compound & case & theory & result \\
\hline
transition state of the gas-phase silylation Pt(acac)2 + SiHCl3 → Pt(SiCl3)(acac) + Hacac & singlet path, step 2 of 2; Hacac: acetylacetone (enol), acac: acetylacetonate & ωB97X-D3(BJ) & H–O distance (bond formed in the reaction) 1.87 angstrom; Mayer bond order of the new H–O bond made by the reaction 0.06 \\
the transition state of the gas-phase protolysis Ta(CH3O)4(OH) + H2O → Ta(CH3O)3(OH)2 + CH3OH & singlet path & ωB97X-D3(BJ) & length of the developing hydrogen–oxygen bond 1.22 angstrom; MBO(H···O) for the bond being formed 0.45 \\
gas-phase reaction MoOCl4 + SiF(OH)(OSiH3)2 → Mo(OSiF(OSiH3)2)(OH)Cl4 & second reactant: a molecular model of a silanol beside a fluoride; surface modeled: silica & ωB97X-D3(BJ) & H···O distance for the cleaved bond in the product 4.12 angstrom \\